Computed values

C14H18Br2N2Pd (space group P-1), P = 2 GPa
functional: HSE06+D3(BJ)
remark: doubtful
hole effective mass (harmonic mean over directions): 3.768 m_0

BaFeNiP2 (space group F222)
functional: DFT (PBEsol)
density of states within about 0.4 eV of the Fermi energy: 0.670 states/eV per atom
polycrystalline shear modulus in the Voigt-Reuss-Hill approximation: 51.27 GPa
Young's modulus (Voigt–Reuss–Hill average): 127.7 GPa
largest local spin magnetic moment μ_spin: 1.158 μ_B
ν (Hill average): 0.246
longitudinal wave velocity of the polycrystalline aggregate: 5.051 km s⁻¹

V2CAs2 (space group R-3m), biaxial ε∥ = +0.75%, (0001) plane
functional: N12
remark: doubtful: the average over energy may be far from the value at the Fermi level itself, and can even change the other way
density of states within about 0.2 eV of the Fermi energy: 0.660 states/eV per atom

SrPtAl2 (space group P21/m)
functional: hybrid DFT (HSE06)
cell volume per atom: 22 Å³/atom

CrRh3 (space group Pm-3m), +1.2% uniaxial strain along [111]
functional: DFT-LDA
net spin moment: 0.3 μB per atom

Pd5SnPb (space group P4/mmm), -1% [001] uniaxial strain
functional: DFT (r2SCAN)
mean lateral strain ε_lat: 0.412 %

Sc2InTe (space group P63/mmc)
functional: PET-OMat-S (machine-learned potential)
polycrystalline shear modulus in the Voigt-Reuss-Hill approximation: 21.51 GPa
Young's modulus (Voigt–Reuss–Hill average): 57.77 GPa
elastic stiffness c11: 73.29 GPa
elastic stiffness c12: 52.01 GPa
elastic stiffness c13: 53.04 GPa
elastic stiffness c33: 94.31 GPa

Mn3Se4 (space group Fd-3m), lattice parameters set to Ni3Se4 values
functional: PBEsol+DMFT
largest persistent d-electron local moment in the paramagnet: 3.456 μ_B
largest instantaneous d-shell magnetic moment: 3.649 μ_B